Computed values

CoNb2Ti2 (I4/mmm)
functional: DFT (r2SCAN)
stiffness matrix element C11: 220 GPa
stiffness matrix element C12: 113 GPa
stiffness matrix element C13: 114 GPa
stiffness matrix element C33: 220 GPa
stiffness matrix element C44: 49.7 GPa
stiffness matrix element C66: 55.8 GPa

Mn3NRu (Pmmm)
functional: DFT (r2SCAN)
stiffness matrix element C44: 108 GPa
stiffness matrix element C55: 72.7 GPa
stiffness matrix element C66: 116 GPa

Na2O7Si2Zn2 (Ama2)
functional: DFT (r2SCAN)
stiffness matrix element C11: 174 GPa
stiffness matrix element C12: 33.5 GPa
stiffness matrix element C13: 36.8 GPa
stiffness matrix element C22: 97.9 GPa
stiffness matrix element C23: 42.4 GPa
stiffness matrix element C33: 156 GPa

CrZn15 (P-6m2)
functional: DFT (r2SCAN)
stiffness matrix element C11: 141 GPa
stiffness matrix element C12: 65.1 GPa
stiffness matrix element C13: 73.4 GPa
stiffness matrix element C33: 143 GPa
stiffness matrix element C44: 40.0 GPa

ScIrSi (Pnma)
functional: DFT (r2SCAN)
stiffness matrix element C44: 121 GPa
stiffness matrix element C55: 110 GPa
stiffness matrix element C66: 108 GPa

Y2PtTe (R-3m)
functional: r2SCAN+rVV10
stiffness matrix element C11: 115 GPa
stiffness matrix element C12: 42.8 GPa
stiffness matrix element C13: 56.0 GPa
stiffness matrix element C33: 122 GPa
stiffness matrix element C44: 35.2 GPa
stiffness matrix element C14: 15.0 GPa

MgIr2Cu (C2/m)
functional: DFT (r2SCAN)
stiffness matrix element C11: 336 GPa
stiffness matrix element C12: 109 GPa
stiffness matrix element C13: 121 GPa
stiffness matrix element C22: 377 GPa
stiffness matrix element C23: 167 GPa
stiffness matrix element C33: 286 GPa

Ca2Zn3Ga4Sn (P-4m2)
functional: DFT (r2SCAN)
stiffness matrix element C11: 105 GPa
stiffness matrix element C12: 36.7 GPa
stiffness matrix element C13: 32.4 GPa
stiffness matrix element C33: 144 GPa
stiffness matrix element C44: 34.8 GPa
stiffness matrix element C66: 32.7 GPa

SrLa2InO (P4/mmm)
functional: r2SCAN+rVV10
stiffness matrix element C11: 126 GPa
stiffness matrix element C12: 40.2 GPa
stiffness matrix element C13: 33.7 GPa
stiffness matrix element C33: 105 GPa
stiffness matrix element C44: 41.5 GPa
stiffness matrix element C66: 37.9 GPa

AlMg2Pt3 (Cmmm)
functional: DFT (r2SCAN)
stiffness matrix element C11: 246 GPa
stiffness matrix element C12: 116 GPa
stiffness matrix element C13: 116 GPa
stiffness matrix element C22: 245 GPa
stiffness matrix element C23: 114 GPa
stiffness matrix element C33: 216 GPa

CsGaS3 (P21/c)
functional: r2SCAN+rVV10
stiffness matrix element C44: 8.9 GPa
stiffness matrix element C55: 5.9 GPa
stiffness matrix element C66: 12.3 GPa
stiffness matrix element C15: 1.9 GPa
stiffness matrix element C25: 1.8 GPa
stiffness matrix element C35: -6.9 GPa

CuSScSrTe2 (Cmcm)
functional: DFT (r2SCAN)
stiffness matrix element C44: 32.0 GPa
stiffness matrix element C55: 27.0 GPa
stiffness matrix element C66: 38.1 GPa